Formula	Symmetry	Functional	Remark	Formation energy referenced to the P213 phases of OsGe and OsSi [meV per atom]
ordered OsSi0.75Ge0.25	R3, rhombohedral	HSEsol	doubtful: it includes the strain energy of another functional's geometry	10.12